Computed values

2H-MoS2 (with +2% equibiaxial strain applied parallel to (0001)) was studied in HSE06@PBE, where its computed widest gap near the Fermi level equals 1.180 eV and its computed gap between filled and empty levels equals 1.180 eV. An In_Ti center in TiNF (space group I41md) (substituted fraction x = 1/10) was studied in DFT (LDA) (remark: doubtful: the moment doesn't fit the electron count, so bands are partly filled on this k-mesh), where its computed widest gap near the Fermi level equals 1.683 eV and its computed gap between filled and empty levels equals 0.000 eV. Within DFT (PBEsol), a neutral O vacancy in La2O2S (space group C2/m) (under +1.2% of biaxial strain in the (10-10) plane, 30-atom cell) is found to have a computed widest gap near the Fermi level of 2.316 eV and a computed gap between filled and empty levels of 0.372 eV. An As_P center (next to 3 Ga and 1 In) in InGa2P3 (space group Cm) (biaxially strained by -3.6% in the (11-20) plane ({110} in cubic notation), substituted fraction 1/12) was studied in DFT (PBEsol), where its computed widest gap near the Fermi level equals 0.588 eV and its computed gap between filled and empty levels equals 0.588 eV.